Computed values

r²SCAN+rVV10 predicts that the reaction [C6H5N]H* + Mo(NtBu)2(NMe2)2 → [C6H5N]Mo(NtBu)2(NMe2)* + HNMe2 (Mo(NtBu)2(NMe2)2 = bis(tert-butylimido)bis(dimethylamido)molybdenum) at a full inhibitor layer of aniline (bound by aniline → C6H6N* + ½ H2; 2.7 per nm²), less one molecule per cell, on pristine W(110) (simulation cell cross-section 1.48 nm²) (remark: not checked against measurements) has an ETS relative to the separated reactants of -0.41 eV, a surface reaction barrier starting from the adsorbed state of 0.84 eV, a ΔE_rxn (separated reactants → adsorbed products) of -1.04 eV and a reaction energy from the separated reactants to the separated products of -1.65 eV.

transition-state theory on ωB97M-V//r²SCAN+rVV10 gives bis(hexafluoroacetylacetonato)copper adsorbed on a full inhibitor layer of (dimethylamino)trimethylsilane (bound by SiMe3(NMe2) + H* → SiC3H9* + C2H7N; 0.7 per nm²) on methylated amorphous SiO2 with 2.8 Si-CH3/nm² and 1.4 OH/nm² (model of SiOCH) (simulation cell cross-section 1.45 nm²) (remark: not checked against measurements; crowded by its periodic images; one patch of a glass that a learned potential made; the slab may have a lower form; with estimated vibrations) an Arrhenius activation energy Ea,des for desorption of the intact molecule, T = 250 °C of 0.97 eV, a log10 of the molecular desorption rate constant in s⁻¹ at 150 °C of 6.9, a log10 of the molecular desorption rate constant in s⁻¹ at 250 °C of 9.1 and a log10 of the molecular desorption rate constant in s⁻¹ at 350 °C of 10.6.

rev-vdW-DF2//r²SCAN+rVV10 predicts that the reaction Ru(tmm)(CO)3 → Ru(tmm)(CO)2* + CO* (Ru(tmm)(CO)3 = tricarbonyl(trimethylenemethane)ruthenium) at a full inhibitor layer of pentanenitrile (bound by BuCN → C5H8N* + ½ H2; 2.8 per nm²) on clean TiN(100) surface (simulation cell cross-section 1.78 nm²) (remark: not checked against measurements; from a constrained structure, not a true saddle) has an ETS relative to the separated reactants of 0.78 eV and a ΔE‡ shift of the TS level by the inhibitor (inhibited − uninhibited, best site on each) of 1.08 eV.

HSE06-D3(BJ)//r²SCAN+rVV10 predicts that the reaction [C6H6N]* + GaMe3 → Me* + [C6H6N]GaMe2 (GaMe3 = trimethylgallium) at a full inhibitor layer of aniline (bound by aniline + OH* → C6H6N* + H2O; 4.2 per nm²) on amorphous HfO2 with 6.7 OH/nm² (simulation cell cross-section 1.19 nm²) (remark: not checked against measurements; one patch of a glass that a learned potential made) has a ΔE_rxn (separated reactants → adsorbed products) of 1.05 eV and a reaction energy from the separated reactants to the separated products of 0.77 eV.

transition-state theory on rev-vdW-DF2//r²SCAN+rVV10 gives the reaction HfCp2Me2 → C12H15Hf* + H* (by C-H scission; HfCp2Me2 = bis(cyclopentadienyl)dimethylhafnium) at a full inhibitor layer of acetylacetone (enol) (bound by Hacac → C5H7O2* + ½ H2; 2.5 per nm²) on bare Ru(0001) (1.57 nm² cell, gas at 10 Pa) (remark: not checked against measurements; assumes that the H is carried off; the inhibitors move aside, over an unknown barrier; with estimated vibrations) a log10(r_net / s⁻¹) per site at 150 °C, competing reactions neglected of -11.0, a log10(r_net / s⁻¹) per site at 250 °C, competing reactions neglected of -9.6 and a log10(r_net / s⁻¹) per site at 350 °C, competing reactions neglected of -8.6.

transition-state theory on optB88-vdW//r²SCAN+rVV10 predicts that the reaction Ru(dmpd)2 → Ru(dmpd)* + dmpd* (Ru(dmpd)2 = bis(2,4-dimethylpentadienyl)ruthenium) at a full inhibitor layer of butanethiol (bound by BuSH → C4H9S* + ½ H2; 6.1 per nm²), less one molecule per cell, on bare Cu(111) (1.48 nm² cell, gas at 10 Pa) (remark: not checked against measurements; a surface atom is drawn up, over an unknown barrier; from a constrained structure, not a true saddle; its electronic state is in doubt; the final products' energy is unknown; with estimated vibrations) has a log10(r_net / s⁻¹) per site at 150 °C, competing reactions neglected of -48.2, a log10(r_net / s⁻¹) per site at 250 °C, competing reactions neglected of -39.2 and a log10(r_net / s⁻¹) per site at 350 °C, competing reactions neglected of -33.0.